Task: estimate the PBEsol result for RbLiZnF6 [No. 149].
Answer: C44 12.64 GPa, ν (Hill average) 0.351, longitudinal wave velocity of the polycrystalline aggregate 3.458 km/s, transverse elastic wave velocity in the polycrystal 1.658 km/s and Debye characteristic temperature from elastic data 222.8 K

Task: estimate the r2SCAN+D3(BJ) result for Sn2TiSe4Te2 [No. 12] (1.5 GPa) (remark: without LO-TO splitting).
Answer: top zone-centre optical mode 259 cm^-1

Task: estimate the MACE-MPA-0 (machine-learned potential) result for Zn2ScAl3O8 [No. 166].
Answer: C44 73.60 GPa, ν (Hill average) 0.293, longitudinal wave velocity of the polycrystalline aggregate 8.192 km/s, transverse elastic wave velocity in the polycrystal 4.429 km/s and Debye characteristic temperature from elastic data 674.5 K

Q: What does PBEsol give for CsRbIn2Cl6 [No. 8]?
A: The calculated energy gap is 3.1 eV.

Task: estimate the r²SCAN result for PbO [Imm2] (+1.6% biaxial strain in the (001) plane, other dimensions held) (remark: doubtful: two programs disagree under PBEsol).
Answer: distance from Pb to its farthest first-shell neighbor 2.764 Å

Q: What does r²SCAN give for Ba2BiSbO6 [R-3] (remark: doubtful: two programs disagree under PBEsol)?
A: The shortest Ba–neighbor distance in the first coordination shell is 2.768 Å and the distance from Ba to its farthest first-shell neighbor is 2.768 Å.

Q: What does vdW-DF give for HfSnPtSe6 [No. 149]?
A: The mh* (harmonic average over directions) is 1.044 mₑ.

Q: What does HSE06 give for TaZrCrMo3 [No. 160]?
A: The E_f is 0.1 eV per atom.

Task: estimate the PBEsol+SOC result for Cs2MoOBr5 [No. 107] ((001) biaxial strain, ε = +3%).
Answer: largest local magnetic moment (spin contribution) 0.809 μ_B and magnitude of the largest atomic orbital magnetic moment 0.021 μ_B

Task: estimate the r2SCAN+D3(BJ)-ATM result for BaSnWO6 [No. 149].
Answer: static k value 15

Task: estimate the r²SCAN result for InAl7N5AsP2 [No. 6] (under uniaxial strain of +2% in the [010] direction, other dimensions fixed).
Answer: average nearest-neighbor distance 2.028 Å, shortest P–neighbor distance in the first coordination shell 2.244 Å and distance from P to its farthest first-shell neighbor 2.416 Å

Q: What does r2SCAN+rVV10 give for SrCd5O6 [C2/m]?
A: The calculated energy gap is 0.8 eV.

Task: estimate the OFR2 result for Pd5Sn [C2/m] (+1.5% biaxial strain in the (010) plane).
Answer: DOS near EF (about ±0.2 eV) 0.733 states/eV per atom

Q: What does DSH+SOC give for Ti2Pt2GeSi [No. 160] ((0001) biaxial strain, ε = -3%)?
A: The calculated energy gap is 1.3 eV.

Task: estimate the rMS-RPBEl result for BaLaZn2Ge2 [No. 164].
Answer: E_f -0.6 eV per atom

Task: estimate the PET-OMat-S (machine-learned potential) result for ordered Mo0.75W0.25 [No. 223].
Answer: E_f 0.1 eV per atom

In experiments on TaB2 (P6/mmm), the Debye temperature is 452 K (calorimetric, low-temperature heat capacity).
Task: estimate the rev-vdW-DF2 result for tantalum diboride [No. 59].
Answer: Debye characteristic temperature from elastic data 572.9 K

Task: estimate the r²SCAN result for Hf4GaSi [No. 97].
Answer: V/N 19 Å³ per atom

Task: estimate the PBEsol result for RbTlS2 [No. 187].
Answer: static k value 11

Q: What does r2SCAN+D3(BJ)-ATM give for Ga2Al2PSb3 [No. 25]?
A: The calculated minimum direct band gap is 0.587 eV.

Task: estimate the r²SCAN result for Pb4Hg3S6Se [No. 160] (1 GPa) (remark: without LO-TO splitting).
Answer: top zone-centre optical mode 278 cm^-1

Q: What does PET-OMAD-S (machine-learned potential) give for In3Ga2P5 [I-4m2]?
A: The E_f is -0.3 eV per atom.

Q: What does DD-r2SCANH give for tin(IV) chloride [No. 215]?
A: The calculated minimum direct band gap is 7.086 eV.

Q: What does MACE-MPA-0 (machine-learned potential) give for ScInZn2Rh2O8 [No. 12]?
A: The GH is 48.51 GPa, the Hill Young's modulus EH is 131.4 GPa, the highest Gamma-point phonon wavenumber of the calculated cell is 569.2 cm^-1, the mixing enthalpy with respect to Imma ScZnRhO4 and Imma InZnRhO4 is 5.732 meV per atom, the ν (Hill average) is 0.354 and the longitudinal wave velocity of the polycrystalline aggregate is 5.918 km/s.